Relaxed structures from a DFT study of the reaction O-AlMe(OiPr)* + O3 → O-AlMe(OCMe2-OOOH)* (oxidant's insertion; following O-H* + AlMe2(OiPr) → O-AlMe(OiPr)* + CH4; the grafted Al is bonded to one O and one OH of the surface) on hydroxylated α-Al2O3(0001), with 15.3 bridging OH per nm²

They can include metastable forms and reference structures, such as a clean host or a free molecule. Learned potentials proposed many of the starting structures, and made any amorphous part.

A slab (Al50C4H30O88), relaxed in r2SCAN+rVV10 with the first 35 atoms held:
172
Lattice="12.5758 0 0 -6.2879 10.891 0 0 0 25" pbc="T T F"
Al 0.001 0 6
Al 8.085 1.556 6
Al 3.594 3.112 6
Al -0.897 4.668 6
Al 7.187 6.224 6
Al 2.696 7.78 6
Al -1.796 9.335 6
O 11.002 0.59 6.137
O 1.299 1.069 6.137
O 3.871 1.453 6.137
O 6.511 2.146 6.137
O 9.383 2.625 6.137
O -0.621 3.009 6.137
O 2.019 3.702 6.137
O 4.892 4.181 6.137
O 7.464 4.565 6.137
O -2.472 5.258 6.137
O 0.401 5.737 6.137
O 2.972 6.121 6.137
O 5.612 6.814 6.137
O -4.091 7.293 6.137
O -1.519 7.677 6.137
O 1.121 8.369 6.137
O 3.994 8.848 6.137
O 6.565 9.233 6.137
O -3.37 9.925 6.137
O -0.498 10.404 6.137
O 2.074 10.788 6.137
Al 5.39 1.038 7.002
Al 0.899 2.594 7.002
Al 8.984 4.149 7.002
Al 4.492 5.705 7.002
Al 0.001 7.261 7.002
Al -4.49 8.817 7.002
Al 3.594 10.373 7.002
Al 2.695 0.517 7.281
Al 10.78 2.074 7.281
Al 6.291 3.631 7.283
Al 1.796 5.186 7.276
Al -2.695 6.743 7.28
Al 5.393 8.298 7.282
Al 0.898 9.857 7.281
O 4.277 0.069 8.283
O 6.79 0.562 8.281
O 9.598 0.933 8.28
O -0.215 1.615 8.277
O 2.299 2.111 8.272
O 5.11 2.493 8.284
O 7.868 3.178 8.284
O 10.379 3.67 8.275
O 0.614 4.043 8.272
O 3.38 4.733 8.283
O 5.89 5.225 8.284
O 8.7 5.6 8.282
O -1.121 6.294 8.268
O 1.402 6.788 8.273
O 4.207 7.154 8.282
O 6.972 7.842 8.282
O -3.091 8.339 8.279
O -0.285 8.715 8.283
O 2.477 9.402 8.283
O 4.992 9.891 8.279
O -4.773 10.264 8.276
Al 3.597 3.101 9.147
Al -0.906 4.669 9.141
Al 2.694 7.784 9.145
Al 8.088 1.558 9.155
Al 7.194 6.222 9.157
Al -1.802 9.341 9.158
Al -6.281 10.882 9.154
Al 5.391 1.039 9.622
Al 0.891 2.572 9.602
Al 8.983 4.153 9.622
Al 4.499 5.705 9.607
Al -0.02 7.283 9.598
Al -4.483 8.814 9.619
Al 3.595 10.376 9.613
O -0.622 3.225 10.444
O 2.217 3.586 10.432
O 0.198 5.645 10.4
O 8.365 0.122 10.466
O 11.19 0.473 10.466
O 1.119 0.954 10.458
O 3.872 1.681 10.468
O 6.693 2.038 10.48
O 9.2 2.521 10.471
O 4.691 4.091 10.499
O 7.46 4.788 10.474
O -2.282 5.143 10.478
O 2.962 6.335 10.467
O 5.798 6.702 10.468
O 8.306 7.182 10.476
O -1.524 7.902 10.469
O 1.305 8.248 10.484
O 3.809 8.735 10.462
O 6.571 9.452 10.465
O -3.182 9.814 10.474
O -0.673 10.297 10.47
Al 1.738 5.162 11.224
Al 2.704 0.514 11.419
Al 10.788 2.068 11.393
Al 6.288 3.634 11.412
Al -2.682 6.728 11.42
Al 5.404 8.3 11.384
Al 0.913 9.861 11.393
Al -0.011 0.021 11.725
Al 8.071 1.584 11.73
Al 3.565 3.134 11.727
Al -0.879 4.649 11.724
Al 7.166 6.246 11.728
Al 2.698 7.793 11.721
Al -1.8 9.341 11.728
O 0.675 4.305 12.53
O 6.95 0.445 12.617
O 9.609 1.097 12.572
O -0.412 1.545 12.612
O 2.433 2.019 12.565
H 0.339 2.164 12.644
O 5.095 2.687 12.586
O 7.663 3.1 12.638
O -2.011 3.537 12.624
O 6.034 5.122 12.625
O 8.691 5.767 12.597
O -1.281 6.194 12.557
O 4.228 7.301 12.555
O 6.765 7.769 12.628
O -2.939 8.219 12.611
O -0.246 8.873 12.593
O 2.29 9.31 12.627
O 5.139 9.775 12.601
O -4.77 10.45 12.596
O -2.208 10.859 12.628
H 4.812 0.602 12.677
H 8.413 3.719 12.673
O 3.115 4.724 12.662
H 3.859 5.362 12.662
O 1.583 6.657 12.683
H 0.696 7.073 12.717
H 7.511 8.392 12.66
H 3.044 9.923 12.657
H -1.591 3.264 13.445
H 6.432 4.827 13.448
H 5.521 9.517 13.444
H 7.345 0.181 13.451
H 9.787 1.364 13.474
H 2.585 1.882 13.507
H 5.232 2.868 13.515
H 8.808 6.058 13.502
H -1.069 6.206 13.504
H 4.39 7.573 13.457
H -2.629 8.029 13.498
H -0.132 9.226 13.477
H -4.637 10.766 13.493
Al 1.525 5.053 13.864
O 0.238 5.788 14.83
O 2.239 3.733 14.936
H 4.152 5.953 14.986
H 2.832 7.282 15.062
O 1.578 1.612 15.327
O 1.173 2.814 15.349
H -1.316 7.844 15.35
C 3.256 6.359 15.435
H -2.144 6.332 15.799
C -0.012 6.298 16.111
C -1.349 7.031 16.081
H 2.941 5.977 16.393
H 0.762 7.036 16.381
H -0.776 4.456 16.925
H -1.599 7.46 17.053
H 0.952 4.686 17.187
C -0.01 5.198 17.164
H -0.215 5.605 18.157

A slab (Al50C4H30O88), relaxed in r2SCAN+rVV10 with the first 35 atoms held:
172
Lattice="12.5758 0 0 -6.2879 10.891 0 0 0 25" pbc="T T F"
Al 0.001 0 6
Al 8.085 1.556 6
Al 3.594 3.112 6
Al -0.897 4.668 6
Al 7.187 6.224 6
Al 2.696 7.78 6
Al -1.796 9.335 6
O 11.002 0.59 6.137
O 1.299 1.069 6.137
O 3.871 1.453 6.137
O 6.511 2.146 6.137
O 9.383 2.625 6.137
O -0.621 3.009 6.137
O 2.019 3.702 6.137
O 4.892 4.181 6.137
O 7.464 4.565 6.137
O -2.472 5.258 6.137
O 0.401 5.737 6.137
O 2.972 6.121 6.137
O 5.612 6.814 6.137
O -4.091 7.293 6.137
O -1.519 7.677 6.137
O 1.121 8.369 6.137
O 3.994 8.848 6.137
O 6.565 9.233 6.137
O -3.37 9.925 6.137
O -0.498 10.404 6.137
O 2.074 10.788 6.137
Al 5.39 1.038 7.002
Al 0.899 2.594 7.002
Al 8.984 4.149 7.002
Al 4.492 5.705 7.002
Al 0.001 7.261 7.002
Al -4.49 8.817 7.002
Al 3.594 10.373 7.002
Al 2.695 0.517 7.281
Al 10.78 2.074 7.281
Al 6.291 3.631 7.283
Al 1.796 5.186 7.275
Al -2.695 6.743 7.28
Al 5.393 8.298 7.282
Al 0.898 9.857 7.281
O 4.277 0.069 8.283
O 6.79 0.562 8.281
O 9.598 0.932 8.28
O -0.215 1.615 8.277
O 2.299 2.111 8.272
O 5.11 2.493 8.283
O 7.868 3.178 8.283
O 10.379 3.671 8.276
O 0.614 4.043 8.272
O 3.38 4.733 8.283
O 5.891 5.225 8.284
O 8.7 5.6 8.282
O -1.122 6.294 8.268
O 1.402 6.788 8.273
O 4.207 7.154 8.282
O 6.972 7.842 8.282
O -3.091 8.34 8.28
O -0.285 8.715 8.283
O 2.477 9.402 8.282
O 4.992 9.891 8.279
O -4.773 10.264 8.277
Al 3.597 3.101 9.146
Al -0.907 4.669 9.142
Al 2.694 7.784 9.144
Al 8.088 1.558 9.156
Al 7.194 6.223 9.157
Al -1.803 9.341 9.158
Al -6.281 10.882 9.154
Al 5.391 1.038 9.623
Al 0.89 2.572 9.601
Al 8.984 4.154 9.623
Al 4.5 5.705 9.606
Al -0.02 7.284 9.598
Al -4.483 8.814 9.619
Al 3.595 10.376 9.613
O -0.622 3.225 10.444
O 2.219 3.585 10.43
O 0.197 5.646 10.399
O 8.364 0.121 10.466
O 11.19 0.472 10.466
O 1.12 0.954 10.46
O 3.872 1.681 10.469
O 6.693 2.038 10.48
O 9.199 2.52 10.47
O 4.691 4.091 10.498
O 7.46 4.788 10.473
O -2.28 5.144 10.48
O 2.962 6.335 10.465
O 5.798 6.702 10.467
O 8.306 7.183 10.476
O -1.525 7.902 10.469
O 1.305 8.248 10.482
O 3.809 8.734 10.462
O 6.571 9.452 10.466
O -3.181 9.814 10.474
O -0.673 10.296 10.471
Al 1.738 5.16 11.215
Al 2.705 0.515 11.42
Al 10.787 2.068 11.392
Al 6.289 3.634 11.413
Al -2.682 6.729 11.421
Al 5.404 8.3 11.385
Al 0.913 9.861 11.394
Al -0.011 0.022 11.727
Al 8.07 1.583 11.73
Al 3.566 3.135 11.728
Al -0.877 4.648 11.727
Al 7.165 6.246 11.727
Al 2.697 7.793 11.72
Al -1.798 9.342 11.727
O 0.68 4.3 12.524
O 6.947 0.444 12.614
O 9.609 1.096 12.571
O -0.413 1.547 12.613
O 2.434 2.021 12.567
H 0.337 2.167 12.644
O 5.095 2.689 12.587
O 7.663 3.1 12.638
O -2.016 3.537 12.617
O 6.033 5.123 12.622
O 8.691 5.768 12.596
O -1.283 6.19 12.566
O 4.226 7.3 12.553
O 6.764 7.769 12.628
O -2.938 8.221 12.611
O -0.244 8.867 12.588
O 2.289 9.308 12.626
O 5.139 9.776 12.601
O -4.77 10.451 12.597
O -2.208 10.859 12.628
H 4.814 0.601 12.679
H 8.413 3.718 12.672
O 3.117 4.731 12.658
H 3.863 5.367 12.659
O 1.575 6.658 12.679
H 0.694 7.088 12.711
H 7.509 8.393 12.659
H 3.044 9.922 12.658
H -1.613 3.263 13.446
H 5.516 9.515 13.445
H 7.33 0.181 13.455
H 9.785 1.356 13.475
H 2.587 1.882 13.509
H 5.232 2.869 13.516
H 6.423 4.832 13.45
H 8.807 6.048 13.503
H -1.054 6.236 13.507
H 4.386 7.561 13.46
H -2.63 8.04 13.5
H -0.124 9.184 13.485
H -4.635 10.765 13.494
Al 1.536 5.07 13.847
O 0.306 5.858 14.849
O 2.254 3.774 14.948
H 4.106 6.013 15.057
H 2.839 7.4 15.069
O 1.617 1.645 15.339
O 1.21 2.848 15.382
C 3.213 6.467 15.467
H -2.172 5.293 15.601
H -1.202 3.81 15.694
C -1.386 4.778 16.165
C -0.115 5.618 16.169
H 2.846 6.112 16.417
H -1.118 7.517 16.353
H 0.662 5.059 16.714
C -0.337 6.951 16.87
H 0.578 7.547 16.854
H -1.753 4.599 17.178
H -0.645 6.813 17.909

A slab (Al50C4H30O88, net moment 2 μB), relaxed in r2SCAN+rVV10 with the first 35 atoms held:
172
Lattice="12.5758 0 0 -6.2879 10.891 0 0 0 25" pbc="T T F"
Al 0.001 0 6
Al 8.085 1.556 6
Al 3.594 3.112 6
Al -0.897 4.668 6
Al 7.187 6.224 6
Al 2.696 7.78 6
Al -1.796 9.335 6
O 11.002 0.59 6.137
O 1.299 1.069 6.137
O 3.871 1.453 6.137
O 6.511 2.146 6.137
O 9.383 2.625 6.137
O -0.621 3.009 6.137
O 2.019 3.702 6.137
O 4.892 4.181 6.137
O 7.464 4.565 6.137
O -2.472 5.258 6.137
O 0.401 5.737 6.137
O 2.972 6.121 6.137
O 5.612 6.814 6.137
O -4.091 7.293 6.137
O -1.519 7.677 6.137
O 1.121 8.369 6.137
O 3.994 8.848 6.137
O 6.565 9.233 6.137
O -3.37 9.925 6.137
O -0.498 10.404 6.137
O 2.074 10.788 6.137
Al 5.39 1.038 7.002
Al 0.899 2.594 7.002
Al 8.984 4.149 7.002
Al 4.492 5.705 7.002
Al 0.001 7.261 7.002
Al -4.49 8.817 7.002
Al 3.594 10.373 7.002
Al 2.695 0.517 7.281
Al 10.779 2.075 7.281
Al 6.291 3.631 7.283
Al 1.796 5.186 7.275
Al -2.695 6.743 7.281
Al 5.393 8.298 7.283
Al 0.898 9.857 7.281
O 4.278 0.068 8.283
O 6.79 0.562 8.28
O 9.6 0.933 8.279
O -0.214 1.614 8.28
O 2.298 2.11 8.271
O 5.109 2.492 8.281
O 7.869 3.179 8.282
O 10.381 3.67 8.276
O 0.613 4.043 8.274
O 3.377 4.733 8.283
O 5.889 5.226 8.283
O 8.7 5.6 8.282
O -1.12 6.294 8.271
O 1.401 6.789 8.273
O 4.206 7.154 8.281
O 6.972 7.842 8.282
O -3.091 8.339 8.279
O -0.284 8.716 8.283
O 2.477 9.404 8.282
O 4.992 9.892 8.279
O -4.773 10.265 8.278
Al 3.598 3.1 9.143
Al -0.907 4.67 9.146
Al 2.693 7.786 9.144
Al 8.088 1.56 9.155
Al 7.193 6.222 9.159
Al -1.802 9.34 9.157
Al -6.281 10.879 9.156
Al 5.392 1.04 9.621
Al 0.887 2.568 9.598
Al 8.983 4.155 9.625
Al 4.499 5.707 9.607
Al -0.018 7.284 9.6
Al -4.484 8.812 9.62
Al 3.597 10.378 9.613
O 2.212 3.574 10.431
O 0.203 5.647 10.406
O 8.366 0.128 10.462
O 11.193 0.475 10.471
O 1.122 0.956 10.466
O 3.868 1.679 10.465
O 6.694 2.041 10.475
O 9.203 2.523 10.47
O -0.613 3.227 10.454
O 4.685 4.089 10.489
O 7.457 4.788 10.472
O -2.278 5.142 10.477
O 2.955 6.34 10.464
O 5.797 6.705 10.464
O 8.306 7.183 10.477
O -1.523 7.903 10.469
O 1.306 8.255 10.482
O 3.814 8.736 10.459
O 6.57 9.452 10.466
O -3.179 9.812 10.472
O -0.673 10.298 10.472
Al 1.748 5.15 11.207
Al 2.709 0.515 11.408
Al 10.791 2.07 11.397
Al 6.284 3.634 11.419
Al -2.683 6.726 11.422
Al 5.405 8.297 11.396
Al 0.915 9.87 11.389
Al -0.01 0.017 11.731
Al 8.071 1.591 11.728
Al 3.562 3.14 11.72
Al -0.875 4.656 11.735
Al 7.162 6.242 11.731
Al 2.71 7.812 11.718
Al -1.799 9.338 11.726
O 6.94 0.454 12.607
O 9.608 1.1 12.574
O -0.404 1.54 12.626
O 2.436 2.025 12.597
O 5.088 2.692 12.571
O 7.658 3.102 12.636
O -2.006 3.532 12.621
O 0.687 4.335 12.555
O 3.088 4.741 12.631
O 6.012 5.127 12.602
O 8.686 5.762 12.592
O -1.303 6.19 12.562
O 4.224 7.304 12.555
O 6.767 7.767 12.629
O -2.935 8.222 12.62
O -0.24 8.869 12.593
O 2.293 9.335 12.61
O 5.138 9.777 12.599
H 3.042 9.957 12.638
O -4.757 10.439 12.578
O -2.205 10.864 12.627
H 4.825 0.598 12.663
H 0.351 2.152 12.659
H 8.396 3.734 12.677
H 3.855 5.354 12.652
O 1.571 6.737 12.715
H 0.709 7.212 12.733
H 7.518 8.384 12.656
H -1.599 3.26 13.448
H 7.313 0.199 13.454
H 9.772 1.373 13.477
H 2.735 1.858 13.497
H 5.208 2.805 13.516
H 6.312 4.869 13.476
H 8.812 6.026 13.503
H -1.021 6.251 13.496
H 4.348 7.515 13.487
H -2.594 8.01 13.491
H -0.129 9.194 13.488
H 5.471 9.497 13.455
H -4.589 10.69 13.486
Al 1.483 5.236 13.834
O 0.16 5.951 14.787
H 3.029 8.646 14.96
O 3.791 2.939 15.142
O 3.728 4.207 15.22
H -1.927 4.321 15.322
O 2.367 4.706 15.318
H -0.384 3.484 15.631
C 3.659 8.021 15.578
H -2.146 6.78 15.804
H 3.335 7.023 15.839
C -1.066 4.257 15.996
H 4.556 8.427 16.024
C -0.356 5.606 16.052
C -1.304 6.707 16.502
H -0.788 7.669 16.521
H 0.469 5.534 16.775
H -1.427 3.953 16.982
H -1.71 6.509 17.496

A slab (Al50C4H30O88), relaxed in r2SCAN+rVV10 with the first 35 atoms held:
172
Lattice="12.5758 0 0 -6.2879 10.891 0 0 0 25" pbc="T T F"
Al 0.001 0 6
Al 8.085 1.556 6
Al 3.594 3.112 6
Al -0.897 4.668 6
Al 7.187 6.224 6
Al 2.696 7.78 6
Al -1.796 9.335 6
O 11.002 0.59 6.137
O 1.299 1.069 6.137
O 3.871 1.453 6.137
O 6.511 2.146 6.137
O 9.383 2.625 6.137
O -0.621 3.009 6.137
O 2.019 3.702 6.137
O 4.892 4.181 6.137
O 7.464 4.565 6.137
O -2.472 5.258 6.137
O 0.401 5.737 6.137
O 2.972 6.121 6.137
O 5.612 6.814 6.137
O -4.091 7.293 6.137
O -1.519 7.677 6.137
O 1.121 8.369 6.137
O 3.994 8.848 6.137
O 6.565 9.233 6.137
O -3.37 9.925 6.137
O -0.498 10.404 6.137
O 2.074 10.788 6.137
Al 5.39 1.038 7.002
Al 0.899 2.594 7.002
Al 8.984 4.149 7.002
Al 4.492 5.705 7.002
Al 0.001 7.261 7.002
Al -4.49 8.817 7.002
Al 3.594 10.373 7.002
Al 2.696 0.518 7.279
Al 10.779 2.076 7.28
Al 6.291 3.631 7.282
Al 1.795 5.187 7.278
Al -2.694 6.743 7.281
Al 5.391 8.298 7.282
Al 0.899 9.856 7.281
O 4.278 0.067 8.283
O 6.791 0.561 8.281
O 9.6 0.933 8.28
O -0.214 1.616 8.279
O 2.3 2.11 8.273
O 5.109 2.49 8.28
O 7.868 3.178 8.282
O 10.382 3.669 8.275
O 0.613 4.042 8.274
O 3.375 4.734 8.285
O 5.888 5.227 8.28
O 8.698 5.601 8.278
O -1.117 6.293 8.273
O 1.401 6.788 8.276
O 4.204 7.155 8.284
O 6.97 7.844 8.281
O -3.093 8.34 8.277
O -0.282 8.716 8.282
O 2.477 9.403 8.285
O 4.992 9.892 8.279
O -4.773 10.267 8.278
Al 3.598 3.102 9.145
Al 6.291 10.882 9.15
Al 8.089 1.559 9.156
Al -0.905 4.67 9.15
Al 7.19 6.222 9.154
Al 2.692 7.784 9.152
Al -1.798 9.337 9.154
Al 5.395 1.038 9.618
Al 0.888 2.577 9.598
Al 8.983 4.154 9.618
Al 4.491 5.709 9.61
Al -0.014 7.275 9.606
Al -4.486 8.814 9.615
Al 3.596 10.378 9.615
O 2.205 3.57 10.443
O 0.214 5.639 10.421
O 8.366 0.127 10.464
O 11.195 0.48 10.466
O 1.124 0.958 10.463
O 3.876 1.679 10.469
O 6.694 2.037 10.478
O 9.198 2.522 10.467
O -0.613 3.229 10.459
O 4.696 4.082 10.474
O 7.458 4.79 10.466
O -2.281 5.142 10.462
O 2.953 6.346 10.473
O 5.792 6.705 10.467
O 8.3 7.185 10.47
O -1.526 7.907 10.459
O 1.303 8.252 10.488
O 3.812 8.739 10.467
O 6.569 9.455 10.463
O -3.18 9.814 10.468
O -0.674 10.299 10.474
Al 1.76 5.147 11.269
Al 2.712 0.515 11.393
Al 10.782 2.08 11.393
Al 6.289 3.633 11.4
Al -2.691 6.727 11.404
Al 5.401 8.302 11.395
Al 0.915 9.868 11.39
Al -0.007 0.018 11.717
Al 8.075 1.588 11.736
Al 3.566 3.145 11.721
Al -0.881 4.662 11.739
Al 7.158 6.245 11.724
Al 2.701 7.804 11.731
Al -1.8 9.336 11.723
O -1.321 6.208 12.528
O 6.946 0.45 12.616
O 9.618 1.103 12.568
O -0.387 1.557 12.601
O 2.448 2.015 12.608
H 0.352 2.191 12.645
O 5.093 2.684 12.586
O 7.657 3.105 12.632
O -2.022 3.541 12.608
O 0.664 4.351 12.609
O 3.118 4.722 12.578
O 6.02 5.121 12.604
H 3.874 5.338 12.621
O 8.679 5.767 12.586
O 4.223 7.315 12.567
O 6.763 7.77 12.627
O -2.945 8.227 12.612
H 7.519 8.381 12.649
O -0.245 8.869 12.589
O 2.289 9.331 12.616
O 5.144 9.79 12.601
H 3.039 9.95 12.645
O -4.756 10.44 12.567
O -2.205 10.865 12.629
H 4.834 0.591 12.658
H 8.405 3.727 12.668
O 1.553 6.728 12.739
H 0.692 7.206 12.715
H 7.335 0.178 13.451
H 9.832 1.316 13.478
H 2.819 1.751 13.453
H 5.263 2.926 13.496
H -1.663 3.289 13.467
H 6.387 4.856 13.451
H 8.821 6.034 13.494
H -1.084 6.269 13.48
H 4.368 7.528 13.489
H -2.594 7.993 13.474
H -0.126 9.183 13.487
H 5.486 9.534 13.46
H -4.582 10.66 13.482
Al 1.352 5.276 13.957
O -0.074 6.033 14.759
O 11.384 0.947 15.107
O -0.448 2.978 15.149
H 2.9 3.692 15.235
H -2.459 5.11 15.326
C 2.566 4.723 15.402
H 3.478 5.333 15.405
O -0.288 1.756 15.466
H -2.463 6.868 15.613
C -2.109 5.902 15.993
C -0.586 5.902 16.056
H 2.145 4.768 16.409
H -0.265 4.937 16.485
H -0.374 7.986 16.552
H -2.555 5.75 16.978
C -0.059 7.017 16.95
H 1.031 6.997 16.978
H -0.437 6.921 17.971

A slab (Al50C4H30O88), relaxed in r2SCAN+rVV10 with the first 35 atoms held:
172
Lattice="12.5758 0 0 -6.2879 10.891 0 0 0 25" pbc="T T F"
Al 0.001 0 6
Al 8.085 1.556 6
Al 3.594 3.112 6
Al -0.897 4.668 6
Al 7.187 6.224 6
Al 2.696 7.78 6
Al -1.796 9.335 6
O 11.002 0.59 6.137
O 1.299 1.069 6.137
O 3.871 1.453 6.137
O 6.511 2.146 6.137
O 9.383 2.625 6.137
O -0.621 3.009 6.137
O 2.019 3.702 6.137
O 4.892 4.181 6.137
O 7.464 4.565 6.137
O -2.472 5.258 6.137
O 0.401 5.737 6.137
O 2.972 6.121 6.137
O 5.612 6.814 6.137
O -4.091 7.293 6.137
O -1.519 7.677 6.137
O 1.121 8.369 6.137
O 3.994 8.848 6.137
O 6.565 9.233 6.137
O -3.37 9.925 6.137
O -0.498 10.404 6.137
O 2.074 10.788 6.137
Al 5.39 1.038 7.002
Al 0.899 2.594 7.002
Al 8.984 4.149 7.002
Al 4.492 5.705 7.002
Al 0.001 7.261 7.002
Al -4.49 8.817 7.002
Al 3.594 10.373 7.002
Al 2.696 0.517 7.278
Al 10.779 2.076 7.28
Al 6.291 3.631 7.282
Al 1.795 5.188 7.278
Al -2.694 6.743 7.28
Al 5.391 8.297 7.284
Al 0.899 9.856 7.283
O 4.279 0.066 8.282
O 6.793 0.562 8.281
O 9.601 0.933 8.281
O -0.215 1.614 8.28
O 2.299 2.107 8.268
O 5.11 2.489 8.277
O 7.869 3.179 8.282
O 10.382 3.67 8.275
O 0.612 4.041 8.272
O 3.376 4.735 8.283
O 5.889 5.228 8.279
O 8.699 5.601 8.277
O -1.117 6.294 8.271
O 1.402 6.79 8.277
O 4.203 7.155 8.287
O 6.97 7.844 8.28
O -3.092 8.34 8.277
O -0.282 8.715 8.283
O 2.477 9.403 8.289
O 4.991 9.893 8.283
O -4.774 10.265 8.278
Al 3.598 3.1 9.139
Al -0.905 4.671 9.148
Al -6.284 10.882 9.149
Al 8.091 1.561 9.156
Al 7.19 6.223 9.15
Al 2.692 7.786 9.16
Al -1.798 9.337 9.155
Al 5.397 1.037 9.617
Al 0.888 2.572 9.594
Al 8.987 4.157 9.619
Al 4.489 5.708 9.61
Al -0.013 7.276 9.606
Al -4.487 8.814 9.615
Al 3.596 10.378 9.62
O 2.211 3.562 10.423
O 0.216 5.639 10.415
O 8.37 0.13 10.471
O 11.191 0.484 10.483
O 1.122 0.953 10.461
O 3.877 1.675 10.465
O 6.697 2.039 10.475
O 9.202 2.525 10.469
O -0.612 3.225 10.459
O 4.701 4.079 10.467
O 7.461 4.793 10.466
O -2.279 5.149 10.462
O 2.946 6.346 10.479
O 5.789 6.706 10.466
O 8.301 7.188 10.469
O -1.524 7.905 10.465
O 1.298 8.251 10.499
O 3.805 8.739 10.474
O 6.564 9.453 10.463
O -3.18 9.812 10.469
O -0.673 10.299 10.472
Al 1.765 5.13 11.255
Al 2.712 0.512 11.397
Al 10.781 2.091 11.41
Al 6.289 3.635 11.4
Al -2.687 6.726 11.408
Al 5.389 8.3 11.399
Al 0.914 9.872 11.397
Al -0.003 0.012 11.71
Al 8.075 1.591 11.73
Al 3.573 3.135 11.711
Al -0.861 4.663 11.733
Al 7.156 6.247 11.715
Al -1.8 9.34 11.724
Al 2.679 7.795 11.753
O -1.289 6.217 12.536
O 6.949 0.458 12.617
O 9.616 1.128 12.6
O -0.36 1.563 12.614
O 2.44 2.017 12.588
H 0.38 2.203 12.588
O 5.097 2.682 12.581
O 7.661 3.11 12.629
O -2.012 3.558 12.598
O 0.692 4.335 12.574
O 3.122 4.709 12.552
O 6.02 5.123 12.6
H 3.877 5.322 12.615
O 8.675 5.788 12.602
O 4.213 7.316 12.571
O 6.759 7.77 12.625
O -2.937 8.225 12.62
H 7.508 8.389 12.646
O -0.249 8.886 12.596
O 2.285 9.334 12.623
O 5.149 9.796 12.613
O -4.757 10.438 12.57
O -2.208 10.867 12.626
H 4.826 0.598 12.662
H 8.406 3.735 12.669
H 0.649 7.174 12.718
H 3.043 9.942 12.665
O 1.525 6.731 12.785
H 7.339 0.191 13.453
H 9.731 1.456 13.495
H 2.738 1.787 13.471
H 5.26 2.915 13.495
H -1.735 3.442 13.522
H 6.381 4.862 13.45
H -1.142 6.159 13.502
H 8.735 6.179 13.474
H 4.354 7.494 13.501
H -2.564 8.004 13.476
H -0.133 9.217 13.488
H 5.505 9.502 13.456
H -4.586 10.656 13.487
Al 1.371 5.231 13.955
H -0.374 1.435 14.221
O -0.156 5.668 14.843
H -2.816 5.344 14.933
H 3.732 5.363 15
O -0.274 1.51 15.219
O 0.118 2.836 15.347
O -1.175 3.614 15.338
C 2.75 5.028 15.349
H 2.873 3.975 15.634
C -0.881 4.965 15.783
C -2.298 5.533 15.875
H -2.224 6.608 16.05
H 2.525 5.573 16.269
H -2.864 5.074 16.683
H 0.778 4.473 17.082
C -0.206 4.927 17.147
H -0.095 5.948 17.511
H -0.812 4.356 17.852
